{"compound": "Fe8Ga", "space_group": "#139", "method": "r2SCAN", "a-axis length [Å]": 8.533, "lattice parameter c [Å]": 2.955, "calculated density [g/cm³]": 7.971, "mean nearest-neighbor separation [Å]": 2.474, "minimum atomic pair distance r_min [Å]": 2.442}
{"compound": "Pd7Au5", "space_group": "C2/m", "method": "r2SCAN", "a-axis length [Å]": 14.61, "unit-cell parameter b [Å]": 2.830, "lattice parameter c [Å]": 10.51, "calculated density [g/cm³]": 14.95, "mean nearest-neighbor separation [Å]": 2.800, "β (conventional cell) [°]": 117.8}
{"compound": "Br6CsSbSn", "space_group": "#149", "method": "PBEsol", "a-axis length [Å]": 7.434, "lattice parameter c [Å]": 7.932, "calculated density [g/cm³]": 3.730, "mean nearest-neighbor separation [Å]": 2.912, "minimum atomic pair distance r_min [Å]": 2.808}
{"compound": "scheelite-type LuO4V", "space_group": "#88", "method": "r2SCAN", "a-axis length [Å]": 4.970, "lattice parameter c [Å]": 10.99}
{"compound": "NbWMn4", "space_group": "F-43m", "system": "Ti substituting for W, 1 in 4", "method": "PBEsol", "a-axis length [Å]": 6.675, "⟨d⟩ from the doped site to its 16 NNs [Å]": 2.802, "ΔV/V (per-atom volumes) [%]": 0.226}
{"compound": "LaMg9Y2", "space_group": "#12", "method": "r2SCAN", "a-axis length [Å]": 10.51, "unit-cell parameter b [Å]": 6.066, "lattice parameter c [Å]": 10.45}
{"compound": "tetragonal O3SrTi", "system": "substitutional F impurity at the O site (F_{O}) (6-fold site), 16.7% F", "method": "r2SCAN", "a-axis length [Å]": 5.545, "lattice parameter c [Å]": 8.009, "⟨d⟩ from the doped site to its 2 NNs [Å]": 2.125, "ΔV/V (per-atom volumes) [%]": 2.832}
{"compound": "AlCoHfIr", "space_group": "#119", "method": "r2SCAN", "a-axis length [Å]": 4.376, "lattice parameter c [Å]": 6.190, "calculated density [g/cm³]": 12.79, "mean nearest-neighbor separation [Å]": 2.680, "mean nearest-neighbour (NN) distance of aluminum for a coordination number of 8 [Å]": 2.680}
{"compound": "AlO6Sc3", "space_group": "#12", "system": "substitutional Ti impurity at the Sc site (Ti_{Sc}) (5-fold site), 1 in 12", "method": "HSE06", "a-axis length [Å]": 9.154, "unit-cell parameter b [Å]": 5.345, "lattice parameter c [Å]": 5.071, "⟨d⟩ from the doped site to its 5 NNs [Å]": 2.061, "ΔV/V (per-atom volumes) [%]": 0.143}
{"compound": "BiS6Sb3", "space_group": "#11", "method": "r2SCAN", "a-axis length [Å]": 11.48, "unit-cell parameter b [Å]": 3.884, "lattice parameter c [Å]": 11.83}
{"compound": "Hf2N3Zn3Zr16", "space_group": "#1", "system": "close pair", "method": "r2SCAN", "a-axis length [Å]": 7.681, "unit-cell parameter b [Å]": 7.741, "lattice parameter c [Å]": 8.886, "minimum distance between the two hafnium atoms [Å]": 2.904}
{"compound": "Au4InSi", "space_group": "#2", "method": "PBEsol", "a-axis length [Å]": 4.484, "unit-cell parameter b [Å]": 6.622, "lattice parameter c [Å]": 7.716}
{"compound": "NbMnPd2", "space_group": "P4/mmm", "method": "r2SCAN", "a-axis length [Å]": 3.917, "lattice parameter c [Å]": 3.962}
{"compound": "AuAsO3", "space_group": "C2/m", "method": "r2SCAN", "a-axis length [Å]": 4.977, "unit-cell parameter b [Å]": 8.406, "lattice parameter c [Å]": 6.327}
{"compound": "HgS5Se2Zn6", "space_group": "#160", "method": "r2SCAN", "a-axis length [Å]": 3.897, "lattice parameter c [Å]": 67.84}
{"compound": "Mg2C3", "space_group": "C2/m", "system": "Pb substituting for Mg, 12.5% Pb", "method": "HSE06", "a-axis length [Å]": 4.987, "unit-cell parameter b [Å]": 4.803, "lattice parameter c [Å]": 5.211, "⟨d⟩ from the doped site to its 6 NNs [Å]": 2.612, "ΔV/V (per-atom volumes) [%]": 9.460}
{"compound": "Al3As2P", "space_group": "#12", "method": "r2SCAN", "a-axis length [Å]": 6.336, "unit-cell parameter b [Å]": 11.10, "lattice parameter c [Å]": 3.642, "calculated density [g/cm³]": 4.148, "mean nearest-neighbor separation [Å]": 2.556, "mean nearest-neighbour (NN) distance of aluminum for a coordination number of 6 [Å]": 2.596}
{"compound": "Y2Mo2O7", "space_group": "I41/amd", "system": "C substituting for O (next to 4 Y), 1 in 28", "method": "PBEsol", "a-axis length [Å]": 7.241, "lattice parameter c [Å]": 10.27, "⟨d⟩ from the doped site to its 4 NNs [Å]": 2.196, "ΔV/V (per-atom volumes) [%]": 1.292}
{"compound": "AgCl6Cs2Ga", "space_group": "#225", "method": "HSE06", "a-axis length [Å]": 10.37, "calculated density [g/cm³]": 3.911, "mean nearest-neighbor separation [Å]": 2.689, "minimum atomic pair distance r_min [Å]": 2.393}
{"compound": "K2SbScTe4", "space_group": "#10", "method": "r2SCAN", "a-axis length [Å]": 7.675, "unit-cell parameter b [Å]": 4.390, "lattice parameter c [Å]": 8.516}
{"compound": "Ag4IS2Sn2Te5Zn2", "space_group": "#1", "system": "middle pair", "method": "r2SCAN", "a-axis length [Å]": 8.686, "unit-cell parameter b [Å]": 11.62, "lattice parameter c [Å]": 11.66, "minimum distance between the two iodine atoms [Å]": 3.927}
{"compound": "Ge2Si", "space_group": "#5", "method": "r2SCAN", "a-axis length [Å]": 8.297, "unit-cell parameter b [Å]": 8.236, "lattice parameter c [Å]": 7.017}
{"compound": "BN2Sc", "space_group": "#156", "method": "PBEsol", "a-axis length [Å]": 3.044, "lattice parameter c [Å]": 4.980, "calculated density [g/cm³]": 3.481, "mean nearest-neighbor separation [Å]": 1.688, "mean nearest-neighbour (NN) distance of scandium for a coordination number of 4 [Å]": 2.008}
{"compound": "SnHgS2", "space_group": "P-3m1", "system": "Ge substituting for Sn, 1 in 9", "method": "r2SCAN", "a-axis length [Å]": 3.632, "lattice parameter c [Å]": 9.206, "⟨d⟩ from the doped site to its 6 NNs [Å]": 2.451, "ΔV/V (per-atom volumes) [%]": -1.559}